Simulation summary

When the reaction GaCl3(g) → GaCl2* + Cl* (dissociative adsorption; GaCl2 goes to the Al atom and Cl to the N atom) at two bonded surface atoms (bare Al and bare N) on clean AlN(11-20) surface (1.07 nm² cell) is calculated with RPBE//r2SCAN+rVV10 (remark: not checked against measurements; other bonds change too), the energy of reaction from isolated reactants to product is 0.24 eV.

We ran RPBE//r2SCAN+rVV10 on the reaction O-Ta(NMe2)4* + O3 → O-Ta(NMe2)3(NMeCH2-OOOH)* (oxidant's insertion; following O-H* + Ta(NMe2)5 → O-Ta(NMe2)4* + HNMe2; the grafted Ta is bonded to one O of the surface) on α-cristobalite SiO<sub>2</sub>(101) with 4.9 Q3 silanols (single Si-OH) per nm² (1.63 nm² cell) (remark: not checked against measurements) and found that its energy of the product relative to the separated reactants is -1.32 eV.

We ran r2SCAN+rVV10//rev-vdW-DF2 on the reaction AlH(CH3)2* → Al(CH3)2* + H* on Al-terminated RuAl(100) precovered with 2.5 (EtCp) per nm² (1.61 nm² cell) (remark: this method puts whole depositions too far uphill; the layer rearranges into a higher form than its reference, and a lower one may exist; an adsorbed state may be short-lived; the search may have missed a lower arrangement of the layer) and found that its reaction energy at infinite separation of the adsorbed species is 1.35 eV.

We ran HSE06-D3(BJ)//r2SCAN+rVV10 on the ligand transfer F* + SiCl4 → Cl* + SiFCl3, which hands Cl to a top Ga atom (originally bonded to 5 F; already with 2 Cl in place of as many F) on five-coordinate site of GaF<sub>3</sub>(01-12) (2.01 nm² cell) (remark: not checked against measurements; other bonds change too; the ligand ends on another atom) and found that its reaction energy from the separated reactants to the separated products is -0.83 eV and its energy change on desorption of the gaseous product is 0.08 eV.

When the reaction Si-O + H2 → Si-H + H-O of one molecule with one Si-O bond in Hf<sub>2</sub>Si<sub>2</sub>O<sub>5</sub>N<sub>2</sub> in non-crystalline form (at one 1.63 Å bond picked as typical, with the attacked Si bonded to 1 O and 3 N, and the leaving O to 2 Si at an angle of 132° to the bond) is calculated with r2SCAN+rVV10 (remark: this method missed its lab check on reaction energies; a learned potential made the glass; the search is unsure in glasses with a metal; the attacked bond doesn't fully break), the ΔE<sub>rxn</sub> (vs. free molecule + empty glass, negative = favourable) is 1.74 eV.

We ran RPBE//rev-vdW-DF2 on AlCl3F(ads) → AlCl2F(ads) + Cl(ads) on Al-terminated D023-ZrAl3(110) (remark: this method puts whole depositions too far uphill) and found that its reaction energy at infinite separation of the adsorbed species is -0.59 eV.

We ran optB88-vdW//rev-vdW-DF2 on the elementary step cyclo[CCH(O)CHCHCH]* → cyclo[CCHCHCHCH]* + O* on the Cu(111) surface (remark: not checked against measurements) and found that its reaction energy at infinite separation of the adsorbed species is -0.16 eV.

When *AlHF → *AlH + *F over Pt(111) is calculated with optB88-vdW//rev-vdW-DF2 (remark: this method puts whole depositions too far uphill), the reaction energy at infinite separation of the adsorbed species is 1.47 eV.